Calculated properties

According to rev-vdW-DF2, the dissociation step *RuO(C6H6) → *RuO + *C6H6 on the (10-11) facet of Ru (remark: close to its periodic image, so may depend on the cell's size) has a stretched Ru-C bond length in the TS geometry (bond breaking) of 2.58 Å, a magnitude of the TS imaginary frequency with the slab atoms held fixed of 77 1/cm, a net adsorbate charge at the transition state from Bader analysis of -1.04 e and a zero-point vibrational energy correction to the forward reaction barrier of -0.02 eV.
At the rev-vdW-DF2 level, the reaction Ru(tmm)(CO)2* → Ru(tmm)(CO)* + CO* on Ru/Si-terminated CsCl-type RuSi(110) (tmm: trimethylenemethane) shows a stretched Ru-C bond length in the TS geometry (bond breaking) of 2.46 Å, a magnitude of the TS imaginary frequency with the slab atoms held fixed of 121 1/cm, a net adsorbate charge at the transition state from Bader analysis of -0.82 e and a zero-point vibrational energy correction to the forward reaction barrier of -0.01 eV.
At the rev-vdW-DF2 level, the reaction Ru(Me-amd)(CO)* → Ru(Me-amd)* + CO* on Al-terminated RuAl(100) (Me-amd: N,N'-dimethylacetamidinate) shows a stretched Ru-C bond length in the TS geometry (bond breaking) of 3.30 Å, a magnitude of the TS imaginary frequency with the slab atoms held fixed of 52 1/cm, a net adsorbate charge at the transition state from Bader analysis of -2.62 e and a zero-point vibrational energy correction to the forward reaction barrier of -0.06 eV.